Q: What does optB86b-vdW give for Ta2NSe2 (P-3m1)?
A: The magnetization M is 0.00 μ_B/atom.